Q: What does r2SCAN give for Ag₇NaCl₁₂ [Im-3]?
A: The magnetic moment per atom is 0.14 μB/atom.